Simulation summary

## BN (F-43m), intrinsic stacking fault on (111), under 3% compressive strain along the plane's normal, counting the work against that constant stress
HSE06 on r²SCAN geometries results
change in electron potential energy across the fault in the direction of the cation face: 0.094 eV

## SiC (P6_3mc, No. 186), stacking fault (3,3) on (0001), 4H polytype, Zhdanov numbers counted towards the Si face
HSE06 on r²SCAN geometries results
change in electron potential energy across the fault in the direction of the cation face: -0.128 eV

## CdTe (F-43m, No. 216), coherent twin boundary on (111), a rotation twin, under 2% compressive biaxial strain in the plane
HSE06 on r²SCAN geometries results
change in electron potential energy across the fault in the direction of the cation face: 0.002 eV

## GaN (P6_3mc, No. 186), I1 stacking fault on (0001)
PBEsol on r²SCAN geometries results
change in electron potential energy across the fault in the direction of the cation face: -0.087 eV

## AlN (F-43m), extrinsic stacking fault on (111)
HSE06 on r²SCAN geometries results
change in electron potential energy across the fault in the direction of the cation face: 0.496 eV

## ZnO (P63mc), extrinsic stacking fault on (0001)
PBEsol on r²SCAN geometries results
change in electron potential energy across the fault in the direction of the cation face: -0.216 eV

## GaP (F-43m, No. 216), coherent twin boundary on (111), a rotation twin, under 2% compressive biaxial strain in the plane
PBEsol on r²SCAN geometries results
change in electron potential energy across the fault in the direction of the cation face: -0.012 eV

## BeO (P6_3mc, No. 186), I1 stacking fault on (0001)
HSE06 on r²SCAN geometries results
change in electron potential energy across the fault in the direction of the cation face: -0.132 eV

## AlP (F-43m), twin lamella three spacings thick on (111), both faces together
HSE06 on r²SCAN geometries results
change in electron potential energy across the fault in the direction of the cation face: 0.072 eV

## BeSe (F-43m, No. 216), intrinsic stacking fault on (111)
PBEsol on r²SCAN geometries results
change in electron potential energy across the fault in the direction of the cation face: -0.015 eV

## GaAs (P6_3mc, No. 186), extrinsic stacking fault on (0001)
PBEsol on r²SCAN geometries results
change in electron potential energy across the fault in the direction of the cation face: 0.003 eV

## CdS (P6_3mc, No. 186), I2 stacking fault on (0001), under 3% compressive strain along the plane's normal, counting the work against that constant stress
PBEsol on r²SCAN geometries results
change in electron potential energy across the fault in the direction of the cation face: -0.097 eV

## InP (P63mc), inclusion of four cubically stacked layers on (0001), both faces together
LDA on r²SCAN geometries results
change in electron potential energy across the fault in the direction of the cation face: -0.029 eV

## AlAs (F-43m, No. 216), coherent twin boundary on (111), a rotation twin, under 3% tensile strain along the plane's normal, counting the work against that constant stress
PBEsol on r²SCAN geometries results
change in electron potential energy across the fault in the direction of the cation face: 0.017 eV

## InN (P6_3mc, No. 186), I2 stacking fault on (0001), under 2% compressive biaxial strain in the plane
LDA on r²SCAN geometries results
change in electron potential energy across the fault in the direction of the cation face: -0.116 eV

## ZnTe (F-43m), intrinsic stacking fault on (111), under 2% tensile biaxial strain in the plane
HSE06 on r²SCAN geometries results
change in electron potential energy across the fault in the direction of the cation face: -0.005 eV

## AlSb (F-43m), coherent twin boundary on (111), a rotation twin, under 3% tensile strain along the plane's normal, counting the work against that constant stress
LDA on r²SCAN geometries results
change in electron potential energy across the fault in the direction of the cation face: 0.001 eV

## CdSe (F-43m, No. 216), inclusion of four hexagonally stacked layers on (111), both faces together
PBEsol on r²SCAN geometries results
change in electron potential energy across the fault in the direction of the cation face: 0.088 eV